Simulation summary

formula	symmetry	case	functional	result
HfMn4P2	P42/mnm	-	GGA-PBEsol	unit-cell edge length a 6.766 angstrom; lattice parameter c 3.608 angstrom; crystal density 9.252 g/cm3; mean nearest-neighbor separation 2.283 angstrom; closest atom–atom distance 2.210 angstrom
LaTi2Ga4	-	(100) film, about 14 Å thick (on the ordered crystal's own axes)	GGA-PBEsol	unit-cell edge length a 5.395 angstrom; b-axis lattice constant 6.848 angstrom; mean nearest-neighbor separation 2.701 angstrom; out-of-plane distance between the outermost atoms 12.73 angstrom
GaNi2Sc3	P4/mmm	-	r²SCAN	unit-cell edge length a 3.201 angstrom; lattice parameter c 9.736 angstrom
Pd3Tl2Se4	Fmmm	In_Tl, 1/8 substitution	r²SCAN	unit-cell edge length a 6.248 angstrom; b-axis lattice constant 11.37 angstrom; lattice parameter c 12.45 angstrom; mean dopant–neighbour distance over the 15 closest atoms 3.614 angstrom; relative change in volume per atom -0.466 %
MoTl2O4	C2	vanadium substitutional on Mo, 1/4 substitution	r²SCAN	unit-cell edge length a 10.54 angstrom; b-axis lattice constant 6.248 angstrom; lattice parameter c 7.923 angstrom; mean dopant–neighbour distance over the 4 closest atoms 1.721 angstrom; relative change in volume per atom -4.494 %
SnRhIrLaP	P4/nmm	-	r²SCAN	unit-cell edge length a 4.136 angstrom; lattice parameter c 11.02 angstrom
BaAu4Bi	F-43m	Sr substituting for Ba, 12.5% Sr	r²SCAN	unit-cell edge length a 8.198 angstrom; mean dopant–neighbour distance over the 16 closest atoms 3.370 angstrom; relative change in volume per atom -0.607 %
Ga5CuTi4	P4/m	-	r²SCAN	unit-cell edge length a 6.215 angstrom; lattice parameter c 3.902 angstrom; crystal density 6.651 g/cm3; mean nearest-neighbor separation 2.708 angstrom; closest atom–atom distance 2.683 angstrom
Co8Pt3	C2/m	-	r²SCAN	unit-cell edge length a 8.172 angstrom; b-axis lattice constant 3.666 angstrom; lattice parameter c 9.333 angstrom; crystal density 13.03 g/cm3; mean nearest-neighbor separation 2.553 angstrom; conventional unit cell angle β 105.6 degrees
Zn2Sn2PSb3	C2	-	r²SCAN	unit-cell edge length a 13.71 angstrom; b-axis lattice constant 6.165 angstrom; lattice parameter c 6.143 angstrom
Al3Zn3Zr2	Pmmm	-	r²SCAN	unit-cell edge length a 4.051 angstrom; b-axis lattice constant 4.077 angstrom; lattice parameter c 8.047 angstrom
CsH6AsC2Se2	C2/c	Si_As, 1/4 substitution	HSE06	unit-cell edge length a 10.09 angstrom; b-axis lattice constant 10.35 angstrom; lattice parameter c 9.879 angstrom; mean dopant–neighbour distance over the 2 closest atoms 1.866 angstrom; relative change in volume per atom 0.728 %
ScMoB2	Amm2	-	r²SCAN	unit-cell edge length a 3.106 angstrom; b-axis lattice constant 3.257 angstrom; lattice parameter c 9.022 angstrom
Mg2B	C2/m	C_B, 1/18 substitution	r²SCAN	unit-cell edge length a 5.416 angstrom; b-axis lattice constant 3.129 angstrom; lattice parameter c 11.20 angstrom; mean dopant–neighbour distance over the 3 closest atoms 1.742 angstrom; relative change in volume per atom -0.954 %
RhBiF6	R-3	Ru_Rh, 1/4 substitution	r²SCAN	unit-cell edge length a 5.251 angstrom; lattice parameter c 14.91 angstrom; mean dopant–neighbour distance over the 6 closest atoms 1.996 angstrom; relative change in volume per atom 0.509 %
Co7Nb2	-	(001)-oriented slab, film thickness ~12 Å	GGA-PBEsol	unit-cell edge length a 4.514 angstrom; b-axis lattice constant 7.972 angstrom; mean nearest-neighbor separation 2.379 angstrom; out-of-plane distance between the outermost atoms 9.874 angstrom
CdZn5O6	Cm	-	r²SCAN	unit-cell edge length a 17.10 angstrom; b-axis lattice constant 3.262 angstrom; lattice parameter c 5.686 angstrom
Al8WHf3	R3m	Pb_Al (site 2 of 4), 1/32 substitution	r²SCAN	unit-cell edge length a 5.190 angstrom; lattice parameter c 25.65 angstrom; mean dopant–neighbour distance over the 6 closest atoms 2.734 angstrom; relative change in volume per atom 1.364 %
InSbSSe2	P3m1	-	r2SCAN+D3(BJ)	unit-cell edge length a 3.944 angstrom; lattice parameter c 9.402 angstrom; crystal density 5.593 g/cm3; mean nearest-neighbor separation 2.726 angstrom; mean layer spacing 9.402 angstrom
wurtzite GaP	P63mc	Cu_Ga, 1/18 substitution	r²SCAN	unit-cell edge length a 3.822 angstrom; lattice parameter c 6.342 angstrom; mean dopant–neighbour distance over the 4 closest atoms 2.277 angstrom; relative change in volume per atom -0.970 %
SnZnCu2S4	I-42m	Mn_Cu, 25% Mn substitution	r²SCAN	unit-cell edge length a 5.488 angstrom; lattice parameter c 10.97 angstrom; mean dopant–neighbour distance over the 4 closest atoms 2.396 angstrom; relative change in volume per atom 4.232 %
Ir2Nb2Ca	I4/mmm	Pd_Ir, 1/10 substitution	r²SCAN	unit-cell edge length a 4.465 angstrom; lattice parameter c 10.37 angstrom; mean dopant–neighbour distance over the 5 closest atoms 2.632 angstrom; relative change in volume per atom 0.375 %
TiLiNO	Pmmn	-	r²SCAN	unit-cell edge length a 2.962 angstrom; b-axis lattice constant 4.058 angstrom; lattice parameter c 6.041 angstrom
Pb4SnZnTe6	P1	-	GGA-PBEsol	unit-cell edge length a 4.480 angstrom; b-axis lattice constant 9.131 angstrom; lattice parameter c 9.936 angstrom
3R-CuScO2	-	Ga_Sc, 1/7 substitution	GGA-PBEsol	unit-cell edge length a 3.176 angstrom; lattice parameter c 17.00 angstrom; mean dopant–neighbour distance over the 6 closest atoms 2.014 angstrom; relative change in volume per atom -1.798 %
Cd3Hg2Se4Te	P1	Ag substituting for Hg (next to 2 Se and 2 Te), 1 in 6	r²SCAN	unit-cell edge length a 4.369 angstrom; b-axis lattice constant 6.230 angstrom; lattice parameter c 11.66 angstrom; mean dopant–neighbour distance over the 4 closest atoms 2.682 angstrom; relative change in volume per atom -0.915 %
ordered Ta0.5Nb0.5N	P321	C_N (next to 2 Nb and 3 Ta), 1/18 substitution	r²SCAN	unit-cell edge length a 5.216 angstrom; lattice parameter c 5.822 angstrom; mean dopant–neighbour distance over the 5 closest atoms 2.146 angstrom; relative change in volume per atom 0.272 %
Si7CGe6	R3	Al_Si (site 2 of 3), 1/14 substitution	r²SCAN	unit-cell edge length a 10.02 angstrom; lattice parameter c 9.328 angstrom; d_avg (doped site to nearest atom) 2.042 angstrom; relative change in volume per atom 0.761 %
Al2InPAs2	P3m1	Si_Al (site 4 of 4), 1/16 substitution	r²SCAN	unit-cell edge length a 4.055 angstrom; lattice parameter c 20.00 angstrom; mean dopant–neighbour distance over the 4 closest atoms 2.404 angstrom; relative change in volume per atom -0.242 %
Sc2Ba2O5	Pbam	Sr_Ba, 1/8 substitution	r²SCAN	unit-cell edge length a 5.949 angstrom; b-axis lattice constant 11.75 angstrom; lattice parameter c 3.988 angstrom; mean dopant–neighbour distance over the 8 closest atoms 2.774 angstrom; relative change in volume per atom -0.997 %
IrCs2OCl5	Cmcm	F_O, 1/4 substitution	r²SCAN	unit-cell edge length a 7.144 angstrom; b-axis lattice constant 16.69 angstrom; lattice parameter c 8.692 angstrom; d_avg (doped site to nearest atom) 1.937 angstrom; relative change in volume per atom -0.018 %
MgY2Ag	Fm-3m	Cu substituting for Ag, 1 in 8	r²SCAN	unit-cell edge length a 7.408 angstrom; mean dopant–neighbour distance over the 8 closest atoms 3.145 angstrom; relative change in volume per atom -0.780 %